Simulation summary

With PET-OMat-S (machine-learned potential), we obtain for Ag3Cl5 [C2/m] (remark: doubtful: it relaxed to a cell whose proportions differ from the given one's by over 8%; without LO-TO splitting) an ω_max(Γ) of 270 cm⁻¹.
Calculations on Sc2PtAl4Si2 (scandium platinum aluminum silicide) [I4/mmm, #139] with SevenNet-0 (machine-learned potential) (remark: without LO-TO splitting) yield an ω_max(Γ) of 348 cm⁻¹.